First-principles data

α-quartz SiO2 (space group P3221), N on O's site next to interstitial Li, charge -1, spin 1/2, about C1 symmetry, nucleus: Si with 4 O at 1.60 to 1.62 Å, 3.14 Å from the atom with the most spin by DD-PBE0 on HSE06 geometries (remark: this charge is never the stable one) => local spin population from Voronoi analysis 0.006 electrons
monoclinic HfO2, (V_O–W_Hf) defect complex, charge -1, spin 3/2, on the O site with 3 Hf at a mean 2.08 Å, about C1 symmetry, nucleus: Hf with 6 O at 2.04 to 2.25 Å, 2.95 Å from the atom with the most spin by PBEsol on HSE06 geometries => local spin population from Voronoi analysis 0.079 electrons
hexagonal La2O3 (space group P-3m1), Al on La's site next to a vacancy of O, charge +1, spin 1/2, on the O site with 6 La at a mean 2.73 Å, about Cs symmetry, nucleus: La with 6 O at 2.32 to 2.70 Å, 4.15 Å from the atom with the most spin, mean of 2 alike by DD-PBE0 on HSE06 geometries => local spin population from Voronoi analysis 0.104 electrons
monoclinic ZrO2 (space group P21/c, #14), (F_i–Cl_O) defect complex, charge -1, spin 1/2, on the O site with 3 Zr at a mean 2.09 Å, about C1 symmetry, nucleus: Cl with 4 Zr at 2.48 to 2.85 Å, 5 O at 2.54 to 2.82 Å and 1 F at 2.55 Å, part of the defect, 2.48 Å from the atom with the most spin by HSE => local spin population from Voronoi analysis 0.016 electrons, s-orbital spin population in the atom's PAW sphere -0.001 electrons, PAW-sphere p spin population of the atom -0.005 electrons, integrated d spin density inside the atomic PAW sphere 0.005 electrons
zinc-blende Si0.5Ge0.5, Ag_Si defect, an ordered alloy, charge -1, spin 1, about C3v symmetry, nucleus: Ge with 3 Si at 2.36 to 2.37 Å and 1 Ag at 2.44 Å, 2.44 Å from the atom with the most spin by HSE (remark: the ground state is unsure) => local spin population from Voronoi analysis 0.009 electrons, s-orbital spin population in the atom's PAW sphere -0.004 electrons, PAW-sphere p spin population of the atom -0.001 electrons, integrated d spin density inside the atomic PAW sphere 0.005 electrons
zinc-blende InP (space group F-43m, #216), Na_In defect, charge -1, spin 1/2, about C3v symmetry, nucleus: In with 4 P at 2.50 to 2.58 Å, 5.17 Å from the atom with the most spin, mean of 6 alike by PBEsol on HSE06 geometries => local spin population from Voronoi analysis 0.000 electrons
c-Si, (O_i–Se_Si) defect complex, charge +1, spin 1/2, about Cs symmetry, nucleus: Si with 1 O at 1.60 Å, 2 Si at 2.32 Å and 1 Se at 2.44 Å, 4.09 Å from the atom with the most spin by DD-PBE0 on HSE06 geometries (remark: probably depends on the cell's size) => local spin population from Voronoi analysis 0.062 electrons
4H-SiC, complex of a substitutional vanadium impurity at the Si site and a Si-on-C antisite, 4H polytype, charge +2, spin 1/2, on the hexagonal site of C and the hexagonal site of Si, about Cs symmetry, nucleus: Si with 3 C at 1.77 to 1.92 Å and 1 V at 2.17 Å, 2.17 Å from the atom with the most spin, mean of 3 alike by HSE => local spin population from Voronoi analysis -0.007 electrons, s-orbital spin population in the atom's PAW sphere -0.005 electrons, PAW-sphere p spin population of the atom -0.013 electrons, integrated d spin density inside the atomic PAW sphere 0.006 electrons
rutile TiO2 (space group P42/mnm, #136), Pd_Ti defect, charge +2, spin 1, about Cs symmetry, nucleus: Ti with 6 O at 1.81 to 2.14 Å, 2.14 Å from the atom with the most spin by HSE (remark: a lower, rearranged state exists) => local spin population from Voronoi analysis -0.034 electrons, s-orbital spin population in the atom's PAW sphere -0.002 electrons, PAW-sphere p spin population of the atom -0.005 electrons, integrated d spin density inside the atomic PAW sphere -0.031 electrons
rutile SnO2 (space group P42/mnm), Al on Sn's site next to N on O's site, charge -1, spin 1/2, about C2v symmetry, nucleus: Sn with 5 O at 2.07 to 2.09 Å and 1 N at 2.11 Å, 2.11 Å from the atom with the most spin, mean of 2 alike by DD-PBE0 on HSE06 geometries => local spin population from Voronoi analysis -0.005 electrons
wurtzite GaN (space group P63mc), Ca on Ga's site next to Sc on Ga's site, charge +1, spin 1, about Cs symmetry, nucleus: Sc with 4 N at 2.02 to 2.08 Å, part of the defect, 4.84 Å from the atom with the most spin by DD-PBE0 on HSE06 geometries => local spin population from Voronoi analysis 0.001 electrons
α-quartz GeO2 (space group P3121, #152), (Y_Ge–Si_Ge) defect complex, charge 0, spin 1/2, about C1 symmetry, nucleus: Y with 6 O at 2.04 to 3.06 Å, part of the defect, 2.48 Å from the atom with the most spin by r2SCAN on HSE06 geometries (remark: a lower, rearranged state exists) => local spin population from Voronoi analysis -0.009 electrons
h-BN (space group P63/mmc, #194), (H_i–Si_B) defect complex, at the measured lattice, charge +1, spin 1/2, about Cs symmetry, nucleus: Si with 3 N at 1.69 to 1.80 Å, part of the defect and with the most spin by HSE (remark: this charge is never the stable one) => local spin population from Voronoi analysis 0.578 electrons, s-orbital spin population in the atom's PAW sphere 0.109 electrons, PAW-sphere p spin population of the atom 0.183 electrons, integrated d spin density inside the atomic PAW sphere 0.008 electrons
sapphire (Al2O3), (La_Al–C_O) defect complex, charge -1, spin 1/2, about C1 symmetry, nucleus: La with 7 O at 2.15 to 3.03 Å and 1 C at 2.32 Å, part of the defect, 2.32 Å from the atom with the most spin by PBEsol on HSE06 geometries => local spin population from Voronoi analysis 0.102 electrons
beta-Si3N4 (space group P63/m), vanadium (V, which isn't a vacancy) on Si's site, charge 0, spin 1/2, about Cs symmetry, nucleus: V with 4 N at 1.84 to 1.87 Å, part of the defect and with the most spin by DD-PBE0 on HSE06 geometries => local spin population from Voronoi analysis 0.972 electrons
Si2N2O (space group Cmc21, #36), (C_N–B_Si) defect complex, charge -1, spin 1/2, about C1 symmetry, nucleus: Si with 1 O at 1.63 Å and 3 N at 1.70 to 1.74 Å, 4.2 Å from the atom with the most spin by r2SCAN on HSE06 geometries => local spin population from Voronoi analysis 0.003 electrons
ordered Hf0.5Zr0.5O2 (space group Pc, #7), (W_Hf–Si_Hf) defect complex, polar orthorhombic phase, Hf and Zr in alternate (001) planes, charge -1, spin 3/2, about C1 symmetry, nucleus: Hf with 7 O at 2.04 to 2.31 Å, 3.44 Å from the atom with the most spin by PBEsol on HSE06 geometries => local spin population from Voronoi analysis 0.013 electrons
cubic Y2O3 (space group Ia-3), Hf on Y's site next to Hf on Y's site, charge -1, spin 1/2, on the Y site with 6 O at a mean 2.28 Å and the Y site with 6 O at a mean 2.28 Å, about C1 symmetry, nucleus: Hf with 6 O at 2.01 to 2.20 Å, part of the defect, 3.45 Å from the atom with the most spin by HSE => local spin population from Voronoi analysis 0.002 electrons, integrated d spin density inside the atomic PAW sphere 0.001 electrons
wurtzite AlN, (V_N–Sc_Al) defect complex, charge 0, spin 1/2, about Cs symmetry, nucleus: Al with 3 N at 1.89 to 1.92 Å, 2.99 Å from the atom with the most spin, mean of 2 alike by PBEsol on HSE06 geometries => local spin population from Voronoi analysis 0.151 electrons